formula; space group; method; result
TaZnPtNi; I-4m2; GGA-PBEsol; ΔH_f -0.4 eV per atom
monoclinic AgGaSO₅; C2/c, no. 15; r²SCAN; conduction-band effective mass 0.41 m₀